Sc6Zn2CO (Fm-3m) | GGA-PBEsol (remark: doubtful: the cell and its end members may not have kept one structure) | ΔE_mix vs. Pm-3m Sc₃ZnO and Pm-3m Sc₃ZnC: -32.82 meV atom⁻¹